{"formula": "α-cristobalite SiO2(101) with 4.9 single silanols per nm²", "case": "reaction O-SiMe3* + SiH2Cl2 → O-SiH2Cl* + SiMe3Cl (inhibitor's displacement; following O-H* + SiMe3(NMe2) → O-SiMe3* + HNMe2; the grafted Si is bonded to one O of the surface), 1.63 nm² cell", "xc": "rev-vdW-DF2//r2SCAN+rVV10", "remark": "not checked against measurements", "adsorption energy before reaction (negative if bound) [eV]": -0.39, "reaction energy (from the separated reactants to the separated products, at the best site found) [eV]": 0.01}